Calculated properties

r²SCAN+rVV10 with HSE06 band edges predicts that NbRuSb(110) (F-43m) contacted by Au(111) (Fm-3m) (remark: this method failed a lab check: a barrier's change between two metals on one substrate) has an electron barrier of 0.418 eV and a hole barrier of 0.575 eV. r²SCAN+rVV10 with HSE06 band edges predicts that KO(010) (Cmce) contacted by TiN(100) (Fm-3m) (remark: this method failed a lab check: a barrier's change between two metals on one substrate) has an electron barrier of 1.01 eV and a hole barrier of 3.23 eV. r²SCAN+rVV10 with HSE06 band edges predicts that Ga(010) on top of anatase-structured TiO2(101) has an electron barrier of 0.135 eV. r²SCAN+rVV10 with HSE06 band edges predicts that AlF3(01-12) (R-3c) contacted by TaMoN(001) (P4/nmm) (remark: this method failed a lab check: a barrier's change between two metals on one substrate) has an electron barrier of 3.74 eV and a hole barrier of 7.01 eV. r²SCAN+rVV10 with HSE06 band edges predicts that Fm-3m TiN(100) on Fm-3m NaBr(100), fit 2 (remark: this method failed a lab check: a barrier's change between two metals on one substrate) has an electron barrier of 1.06 eV and a hole barrier of 4.28 eV. r²SCAN+rVV10 with HSE06 band edges predicts that VFeSb(110) (F-43m) contacted by Pt(110) (Fm-3m) (remark: this method failed a lab check: a barrier's change between two metals on one substrate) has an electron barrier of 0.882 eV and a hole barrier of 0.563 eV. r²SCAN+rVV10 with HSE06 band edges predicts that BaHI(001) (P4/nmm) contacted by Ti2AlN(0001) (P63/mmc) (remark: this method failed a lab check: a barrier's change between two metals on one substrate) has an electron barrier of 0.874 eV and a hole barrier of 2.62 eV. Experimentally, Sn on GaAs has a Schottky barrier for electrons of 0.77 eV (single crystal, (110) face, n-type, cleaved in situ, I-V). r²SCAN with HSE06 band edges gives the interface between Sn and GaAs(100) (remark: this method failed a lab check: a barrier's change between two contacts on one III–V crystal; this method failed a lab check: a barrier's change between two nitrides or other such compounds on Si or Ge) an electron barrier of 0.543 eV and a hole barrier of 0.682 eV. r²SCAN with HSE06 band edges predicts that the interface between Ru and SiGe(100) has an electron barrier of 0.665 eV and a hole barrier of 0.369 eV. r²SCAN+rVV10 with HSE06 band edges gives P4/mmm FePt(101) on Cmc21 Si2N2O(110) (remark: this method failed a lab check: a barrier's change between two metals on one substrate) an electron barrier of 4.06 eV and a hole barrier of 2.59 eV. r²SCAN+rVV10 with HSE06 band edges predicts that InSb(110) (F-43m) contacted by WB(001) (I41/amd) (remark: this method failed a lab check: a barrier's change between two metals on one substrate) has an electron barrier of 0.0776 eV and a hole barrier of 0.0112 eV. r²SCAN+rVV10 with HSE06 band edges gives Cr(110) on top of corundum-structured In2O3(01−12) an electron barrier of -0.745 eV. r²SCAN+rVV10 with HSE06 band edges gives TlInSe2(110) (I4/mcm) contacted by Al(100) (Fm-3m) (remark: this method failed a lab check: a barrier's change between two metals on one substrate) an electron barrier of 0.236 eV and a hole barrier of 0.712 eV. r²SCAN+rVV10 with HSE06 band edges predicts that AlN(11-20) (P63mc) contacted by Mo3Te4(10-11) (R-3) (remark: this method failed a lab check: a barrier's change between two metals on one substrate) has an electron barrier of 3.40 eV and a hole barrier of 2.24 eV. r²SCAN+rVV10 with HSE06 band edges gives 1L-WSSe (Se side down) in contact with Cu(100) (remark: this method failed a lab check: a barrier's change between two contacts, against spectra) an electron barrier of 0.849 eV and a hole barrier of 1.08 eV. r²SCAN+rVV10 with HSE06 band edges gives 1L-α-In2Se3 (tetrahedral In down) in contact with Sb(0001) (remark: this method failed a lab check: a barrier's change between two contacts, against spectra) an electron barrier of 0.205 eV and a hole barrier of 1.33 eV.